Simulation summary

We ran r2SCAN on zinc-site aluminum in La2ZnN2 (space group I4/mmm) (1 in every 5 substituted) and found that its density of states within about 0.4 eV of the Fermi level is 0.254 states/eV per atom. When neutral selenium on the antimony site in In3SbSe2 (space group I4/mmm) (calculated in a cell of 30 atoms) is calculated with HSE06, the density of states within about 0.4 eV of the Fermi level is 0.274 states/eV per atom. When Hf4NiAl (space group P4/mcc) is calculated with r2SCAN, the density of states within about 0.4 eV of the Fermi level is 1.118 states/eV per atom. We ran HSE06 on Rb2MoBr5I (space group I4mm) and found that its density of states within about 0.4 eV of the Fermi level is 0.016 states/eV per atom and its largest spin moment on one atom is 1.645 μB. When Ca2Ag5Zn5 (space group Pmmm) is calculated with PBEsol, the density of states within about 0.4 eV of the Fermi level is 0.428 states/eV per atom. We ran r2SCAN on a neutral scandium vacancy in ScTiCu4Al2 (space group P4/mmm) (calculated in a cell of 32 atoms) and found that its density of states within about 0.4 eV of the Fermi level is 0.399 states/eV per atom. When silicon-site bismuth in titanium disilicide (TiSi2) (space group P3_212) (1 in every 18 substituted) is calculated with LDA, the density of states within about 0.4 eV of the Fermi level is 0.406 states/eV per atom. We ran r2SCAN on La8Ir3PdAu4 (space group R-3m) and found that its density of states within about 0.4 eV of the Fermi level is 0.562 states/eV per atom. When Ti2CrRh2CoAl2 (space group P-4m2) is calculated with mBEEF, the density of states within about 0.4 eV of the Fermi level is 0.556 states/eV per atom and the largest spin moment on one atom is 2.538 μB. When Li substituting for Ag in CaAg2In5 (space group Immm) (1 in 6) is calculated with HSE06, the density of states within about 0.4 eV of the Fermi level is 0.277 states/eV per atom. When neutral platinum on the tin site (9-fold site) in BaPtSn3 (space group I4mm) (calculated in a cell of 25 atoms) is calculated with rev-vdW-DF2, the density of states within about 0.4 eV of the Fermi level is 0.392 states/eV per atom. When neutral interstitial oxygen in YAlSi (space group P31m) (calculated in a cell of 27 atoms) is calculated with r2SCAN-L, the density of states within about 0.4 eV of the Fermi level is 0.400 states/eV per atom. When Nb substituting for Mo (site 2 of 2) in Mo2AlC (space group R3m) (1 in 14) is calculated with r2SCAN+rVV10, the density of states within about 0.4 eV of the Fermi level is 0.540 states/eV per atom. When sulfur-site selenium (site 3 of 3) in Ag2GaS3 (space group Cc) (1 in every 24 substituted) is calculated with r2SCAN+D4, the density of states within about 0.4 eV of the Fermi level is 0.507 states/eV per atom. We ran PBEsol on Zn3CuS4 (space group P-43m) (remark: doubtful: the average over energy may be far from the value at the Fermi level itself, and can even change the other way) and found that its density of states within about 0.4 eV of the Fermi level is 0.509 states/eV per atom. We ran r2SCAN+SOC on neutral zirconium on the tungsten site in ZrWO4 (space group I4_1/amd) (calculated in a cell of 24 atoms) and found that its density of states within about 0.4 eV of the Fermi level is 0.508 states/eV per atom.